Simulation summary

[r2SCAN] IrPtBaO6 in P312, #149: calculated Eg = 0.4 eV
[HSE06] GaPbIO6 in P312, #149: calculated Eg = 3.1 eV
[r²SCAN+rVV10] CdBiCsTe3 in Cmcm, #63: calculated Eg = 1.0 eV
[r2SCAN] Ga2In4Ag in Cc, #9: calculated Eg = 0.0 eV
[HSE06] RhHfP in Pnma, #62: calculated Eg = 0.0 eV
[HSE06] MnBa2S4 in I4/mmm, #139: calculated Eg = 0.0 eV
[HSE06] PuCs2I2Br4 in I4/mmm, #139: calculated Eg = 1.8 eV
[HSE06] WMoTe2Se2 in P3m1: calculated Eg = 0.7 eV
[r2SCAN] Rh5Te8 in P-3m1, #164: calculated Eg = 0.0 eV
[r²SCAN+rVV10] Ag2Ge3Br8 in C2/m, #12: calculated Eg = 2.1 eV
[r2SCAN] Cs3YF7 in Cm: calculated Eg = 1.3 eV
[HSE06] Ga2CaP2 in R-3m, #166: calculated Eg = 0.7 eV
[HSE06] Zn3NaCsO4 in Cm, #8: calculated Eg = 3.1 eV
[HSE06] Nb2AcTlO7 in P4/mmm, #123: calculated Eg = 3.1 eV
[HSE06] PbCs2GeO4 in Pmmn, #59: calculated Eg = 4.1 eV
[r2SCAN] Ga4Au3CuLa2 in P-4m2, #115: calculated Eg = 0.0 eV